Calculated properties

At the r2SCAN+SOC level, p-type conduction in α-Nb2C (space group Pnma, #62) (remark: The undoped crystal's own electrons and holes change the coefficient by 10 μV/K or more up to 10²¹ per cm³ at 300 K, up to 10²¹ at 600 K and up to 10²¹ at 900 K, and the second set's often at heavier doping and lower temperature too. Those values, of which some even have their sign reversed, hang on the overlap, and on giving electrons and holes the same relaxation time. r2SCAN can close a real gap) shows a Seebeck coefficient S at T = 600 K and doping concentration 1e+18 cm⁻³ of -45 uV/K, a Seebeck coefficient S at T = 600 K and doping concentration 1e+19 cm⁻³ of -45 uV/K, a Seebeck coefficient S at T = 600 K and doping concentration 1e+20 cm⁻³ of -44 uV/K and a Seebeck coefficient S at T = 600 K and doping concentration 1e+21 cm⁻³ of -29 uV/K. According to r2SCAN+SOC, electrons in the conduction band of trigonal MgBa3Si2O8 (space group P-3, #147) has a Seebeck coefficient S at T = 900 K and doping concentration 1e+18 cm⁻³ of -712 uV/K, a Seebeck coefficient S at T = 900 K and doping concentration 1e+19 cm⁻³ of -514 uV/K, a Seebeck coefficient S at T = 900 K and doping concentration 1e+20 cm⁻³ of -316 uV/K and a Seebeck coefficient S at T = 900 K and doping concentration 1e+21 cm⁻³ of -126 uV/K. At the r²SCAN level, tetragonal Bi2YO4I (space group P4/mmm, #123) shows a hull distance of 0.0 meV/atom, a cohesive energy of 4.76 eV per atom, a mass per unit volume of 7.83 g/cc and a formation energy with SOC of -1.980 eV per atom. According to r²SCAN, Nd3NbO7 (space group Pnma) (at 600 K) has a single-grain lattice thermal conductivity κ_l (a axis, 100 nm grain) of 1.8 W/(m K), a phonon thermal conductivity in the b direction inside one 100 nm grain of 1.5 W/(m K) and a grain-interior phonon thermal conductivity parallel to c at 100 nm grain size of 1.4 W/(m K). At the r2SCAN+U and HSE06 level, orthorhombic CaV2O10P2 (space group Fdd2, #43) shows an electronic dielectric constant of 3.54, an ionic part of the relative permittivity of 8.67, a refractive index (RI) of 1.88, an optical birefringence of 0.123, a below-gap reflectance of 0.093 and an electronic polarizability α_e of 18.2 Å³ per formula unit. According to r2SCAN+rVV10, tetragonal Al2SbTe4 (space group P4/nnc, #126) (600 K) has a phonon frequency below which 50% of the heat is carried of 23 cm^-1 and a phonon frequency below which 90% of the heat is carried of 96 cm^-1. At the r²SCAN level, orthorhombic Sc2Se3 (scandium selenide) (space group Fddd, #70) shows a temperature derivative of the energy gap at 300 K of 0.01 meV/K, a ΔE_g(ZPR) of -52 meV, a band gap renormalization at 300 K of -42 meV, a change in band gap from 0 to 300 K of 10 meV and a directionally averaged high-frequency permittivity of 8.40. At the r2SCAN+rVV10 level, Cr3MoSe8 (space group Pm) shows an rms vibrational amplitude of Cr in the a direction at 298 K of 0.079 Å, a u_rms(Cr) along b at 298 K of 0.081 Å, a root mean square atomic displacement (Cr, ∥ c, 298 K) of 0.087 Å, an rms vibrational amplitude of Mo in the a direction at 298 K of 0.072 Å, a u_rms(Mo) along b at 298 K of 0.073 Å and a root mean square atomic displacement (Mo, ∥ c, 298 K) of 0.084 Å. At the r²SCAN level, monoclinic CuP2 (copper phosphide) (space group P2_1/c, #14) (600 K) shows a 50% thermal conductivity accumulation frequency at 100 nm grain size of 53 cm^-1 and a 90% thermal conductivity accumulation frequency at 100 nm grain size of 175 cm^-1. At the r²SCAN level, RbAsO2 (space group Pbcm) (at 300 K) shows a lattice thermal conductivity κ_L in the a direction of 0.77 W/(m K), a κ_L along b of 1.4 W/(m K) and a lattice thermal conductivity along the c axis of 4.8 W/(m K). At the r²SCAN level, huntite-type YAl3B4O12 shows a one-dimensional root-mean-square displacement of boron at 0 K of 4.9 pm, a one-dimensional root-mean-square displacement of boron at 300 K of 6.3 pm, a one-dimensional root-mean-square displacement of oxygen at 0 K of 5.2 pm, a one-dimensional root-mean-square displacement of oxygen at 300 K of 7.1 pm, a one-dimensional root-mean-square displacement of aluminum at 0 K of 4.2 pm and a one-dimensional root-mean-square displacement of aluminum at 300 K of 5.8 pm. At the r²SCAN level, Sr2Zr7O16 (space group R-3) shows an avg. on-site spring constant k of Sr of 128 N/m, an avg. on-site spring constant k of Zr of 344 N/m and an avg. on-site spring constant k of O of 199 N/m. According to r2SCAN+rVV10, tetragonal SnCd2SiAs4 (space group I-4, #82) has a phonon cutoff frequency of 394 cm^-1, a frequency of the uppermost LO branch as q → 0 of 385 cm^-1, a mean phonon frequency of 169 cm^-1, a Debye temperature Θ_D based on the mean phonon frequency ⟨ω⟩ of 325 K, a maximum phonon gap width Δω_max of 125 cm^-1 and a phonon zero-point energy E_ZP of 31.5 meV/atom. According to HSE06+SOC, p-type conduction in rhombohedral Ca2AsI (space group R-3m, #166) has a Seebeck coefficient S at T = 900 K and doping concentration 1e+18 cm⁻³ of 734 uV/K, a Seebeck coefficient S at T = 900 K and doping concentration 1e+19 cm⁻³ of 537 uV/K, a Seebeck coefficient S at T = 900 K and doping concentration 1e+20 cm⁻³ of 347 uV/K and a Seebeck coefficient S at T = 900 K and doping concentration 1e+21 cm⁻³ of 193 uV/K. At the r2SCAN+rVV10 level, monoclinic RbFeS2 (rubidium iron sulfide) (space group C2/c, #15) (remark: without LO-TO splitting) shows a highest optical phonon frequency at Γ of 392 cm^-1. According to HSE06+SOC, p-type conduction in orthorhombic Ba3SnO4 (barium tin oxide) (space group Pmn2_1, #31) has a max. power factor/τ (T = 300 K) of 7.1 ×10¹⁰ W/(m K² s), a max. power factor/τ (T = 600 K) of 19 ×10¹⁰ W/(m K² s) and a max. power factor/τ (T = 900 K) of 31 ×10¹⁰ W/(m K² s). According to r2SCAN+SOC, rhombohedral Cd5TeS4 (space group R3m, #160) (remark: The undoped crystal's own electrons and holes change the coefficient by 10 μV/K or more up to 10¹⁹ per cm³ at 300 K, up to 10¹⁹ at 600 K and up to 10²⁰ at 900 K, and the second set's often at heavier doping and lower temperature too. Those values, of which some even have their sign reversed, hang on the gap, and on giving electrons and holes the same relaxation time. r2SCAN can close a real gap. HSE06 gives these bands a gap of 0.31 eV) has a Seebeck coefficient α at 300 K without doping of -24 uV/K, a Seebeck coefficient α at 600 K without doping of -46 uV/K and a Seebeck coefficient α at 900 K without doping of -59 uV/K. According to r2SCAN+rVV10, orthorhombic Sr2ScGaSe5 (strontium scandium gallium selenide) (space group Cmc2_1, #36) has a Sr-projected ⟨ω_ph⟩ of 109 cm^-1, a Sc-projected ⟨ω_ph⟩ of 197 cm^-1, a Ga-projected ⟨ω_ph⟩ of 174 cm^-1 and a Se-projected ⟨ω_ph⟩ of 137 cm^-1. At the r²SCAN level, orthorhombic KNd2CuS4 (potassium neodymium copper sulfide) (space group Cmcm, #63) (300 K) shows a median heat-carrier MFP of 28 nm, a κ-weighted median phonon speed of 2.2 km s⁻¹ and a median relaxation time of heat-carrying phonons of 12 ps. According to r²SCAN, rhombohedral Sr6CaHfB6O18 (space group R-3, #148) (300 K) has a third-order anharmonic force in classically sampled thermal configurations as a percent of the harmonic force of 14, a percentage share of four-phonon interactions in the scattering of heat-conducting phonons of 13 and a percentage of lattice thermal conductivity from wave-like tunnelling of 32. According to r2SCAN+SOC, electrons in BiF5 (space group I4/m) has a Seebeck coefficient S at T = 300 K and doping concentration 1e+18 cm⁻³ of -486 uV/K, a Seebeck coefficient S at T = 300 K and doping concentration 1e+19 cm⁻³ of -291 uV/K, a Seebeck coefficient S at T = 300 K and doping concentration 1e+20 cm⁻³ of -119 uV/K and a Seebeck coefficient S at T = 300 K and doping concentration 1e+21 cm⁻³ of -32 uV/K. According to r2SCAN+SOC, p-type conduction in monoclinic Sc2C3N6 (space group C2/m, #12) has a max. power factor/τ (T = 300 K) of 8.5 ×10¹⁰ W/(m K² s), a max. power factor/τ (T = 600 K) of 17 ×10¹⁰ W/(m K² s) and a max. power factor/τ (T = 900 K) of 26 ×10¹⁰ W/(m K² s). At the r2SCAN+U level, monoclinic ZnFeP2O8 (space group P2_1/m, #11) (300 K) shows a 50% thermal conductivity accumulation frequency at 100 nm grain size of 67 cm^-1 and a 90% thermal conductivity accumulation frequency at 100 nm grain size of 206 cm^-1. At the r²SCAN level, HgAs2O6 (space group P-31m) shows a F_vib including zero-point energy at 50 K of 76 meV/atom, a F_vib including zero-point energy at 100 K of 75 meV/atom, a F_vib including zero-point energy at 200 K of 66 meV/atom, a F_vib including zero-point energy at 298 K of 51 meV/atom, a F_vib including zero-point energy at 600 K of -29 meV/atom and a F_vib including zero-point energy at 1000 K of -189 meV/atom.